gaseous Al(MeCp) (name: (methylcyclopentadienyl)aluminium) was studied in G0W0@ωB97X-D3(BJ)//ωB97X-D3(BJ) (remark: not checked against measurements), where its binding energy of occupied level 14 (counted from the highest, with levels of like energy grouped) equals 22.6 eV, its binding energy of occupied level 15 (counted from the highest, with levels of like energy grouped) equals 24.1 eV and its binding energy of occupied level 16 (counted from the highest, with levels of like energy grouped) equals 27.3 eV. gaseous Te(OH)(OEt) (name: ethoxo(hydroxo)tellurium) was studied in G0W0@ωB97X-D3(BJ)//ωB97X-D3(BJ) (remark: not checked against measurements), where its binding energy of occupied level 14 (counted from the highest, with levels of like energy grouped) equals 24.1 eV and its binding energy of occupied level 15 (counted from the highest, with levels of like energy grouped) equals 30.9 eV. gaseous AlF3(OMe2) (name: (dimethyl ether)trifluoroaluminium) was studied in G0W0@ωB97X-D3(BJ)//ωB97X-D3(BJ) (remark: not checked against measurements), where its binding energy of occupied level 14 (counted from the highest, with levels of like energy grouped) equals 23.3 eV, its binding energy of occupied level 15 (counted from the highest, with levels of like energy grouped) equals 25.4 eV, its binding energy of occupied level 16 (counted from the highest, with levels of like energy grouped) equals 34.8 eV, its binding energy of occupied level 17 (counted from the highest, with levels of like energy grouped) equals 35.5 eV and its binding energy of occupied level 18 (counted from the highest, with levels of like energy grouped) equals 35.6 eV. Within G0W0@ωB97X-D3(BJ)//ωB97X-D3(BJ), gaseous ZnMe(hfac) (name: (hexafluoroacetylacetonato)(methyl)zinc) (remark: not checked against measurements) is found to have a binding energy of occupied level 14 (counted from the highest, with levels of like energy grouped) of 17.2 eV, a binding energy of occupied level 15 (counted from the highest, with levels of like energy grouped) of 17.2 eV, a binding energy of occupied level 16 (counted from the highest, with levels of like energy grouped) of 17.3 eV, a binding energy of occupied level 17 (counted from the highest, with levels of like energy grouped) of 17.3 eV, a binding energy of occupied level 18 (counted from the highest, with levels of like energy grouped) of 17.3 eV and a binding energy of occupied level 19 (counted from the highest, with levels of like energy grouped) of 18.3 eV. gaseous InH2(OSiMe3) (name: dihydrido(trimethylsiloxo)indium) was studied in G0W0@ωB97X-D3(BJ)//ωB97X-D3(BJ) (remark: not checked against measurements), where its binding energy of occupied level 14 (counted from the highest, with levels of like energy grouped) equals 28.8 eV. gaseous ZnMe(OtBu) (name: (tert-butoxo)(methyl)zinc) was studied in G0W0@ωB97X-D3(BJ)//ωB97X-D3(BJ) (remark: not checked against measurements), where its binding energy of occupied level 14 (counted from the highest, with levels of like energy grouped) equals 17.0 eV, its binding energy of occupied level 15 (counted from the highest, with levels of like energy grouped) equals 17.0 eV, its binding energy of occupied level 16 (counted from the highest, with levels of like energy grouped) equals 18.3 eV, its binding energy of occupied level 17 (counted from the highest, with levels of like energy grouped) equals 22.2 eV, its binding energy of occupied level 18 (counted from the highest, with levels of like energy grouped) equals 24.5 eV and its binding energy of occupied level 19 (counted from the highest, with levels of like energy grouped) equals 29.5 eV. Within G0W0@ωB97X-D3(BJ)//ωB97X-D3(BJ), gaseous Al(MeCp)Me2 (name: dimethyl(methylcyclopentadienyl)aluminium) (remark: not checked against measurements) is found to have a binding energy of occupied level 14 (counted from the highest, with levels of like energy grouped) of 17.9 eV, a binding energy of occupied level 15 (counted from the highest, with levels of like energy grouped) of 18.2 eV, a binding energy of occupied level 16 (counted from the highest, with levels of like energy grouped) of 21.3 eV, a binding energy of occupied level 17 (counted from the highest, with levels of like energy grouped) of 21.7 eV, a binding energy of occupied level 18 (counted from the highest, with levels of like energy grouped) of 22.6 eV and a binding energy of occupied level 19 (counted from the highest, with levels of like energy grouped) of 24.1 eV. Within G0W0@ωB97X-D3(BJ)//ωB97X-D3(BJ), gaseous ZnEt2(NH3) (name: amminediethylzinc) (remark: not checked against measurements) is found to have a binding energy of occupied level 14 (counted from the highest, with levels of like energy grouped) of 15.5 eV, a binding energy of occupied level 15 (counted from the highest, with levels of like energy grouped) of 17.6 eV, a binding energy of occupied level 16 (counted from the highest, with levels of like energy grouped) of 19.3 eV, a binding energy of occupied level 17 (counted from the highest, with levels of like energy grouped) of 23.2 eV and a binding energy of occupied level 18 (counted from the highest, with levels of like energy grouped) of 28.6 eV. gaseous B(allyl)Cl2 (name: (allyl)dichloroborane) was studied in G0W0@ωB97X-D3(BJ)//ωB97X-D3(BJ) (remark: not checked against measurements), where its binding energy of occupied level 14 (counted from the highest, with levels of like energy grouped) equals 22.6 eV, its binding energy of occupied level 15 (counted from the highest, with levels of like energy grouped) equals 25.3 eV, its binding energy of occupied level 16 (counted from the highest, with levels of like energy grouped) equals 25.5 eV and its binding energy of occupied level 17 (counted from the highest, with levels of like energy grouped) equals 26.5 eV. Within G0W0@ωB97X-D3(BJ)//ωB97X-D3(BJ), gaseous MgCp2(NH3) (name: amminebis(cyclopentadienyl)magnesium) (remark: not checked against measurements) is found to have a binding energy of occupied level 14 (counted from the highest, with levels of like energy grouped) of 17.7 eV, a binding energy of occupied level 15 (counted from the highest, with levels of like energy grouped) of 18.0 eV, a binding energy of occupied level 16 (counted from the highest, with levels of like energy grouped) of 21.8 eV, a binding energy of occupied level 17 (counted from the highest, with levels of like energy grouped) of 26.2 eV and a binding energy of occupied level 18 (counted from the highest, with levels of like energy grouped) of 29.0 eV.